First-principles data

displacement of 2 H2O from aqueous [Cr(H2O)6]³⁺ by one C4H4O6²⁻ ion to form [Cr(C4H4O6)(H2O)4]⁺, ligand, in any protonation state: L-tartrate by ωB97M-V/SMD//B3LYP-D4 with 12 explicit outer waters (remark: this method missed its lab check; the method's mean absolute error on like measurements is 1.8 log units) → log10 of the binding constant at 25 °C 8.6, standard Gibbs energy of reaction at 25 °C -48.9 kJ/mol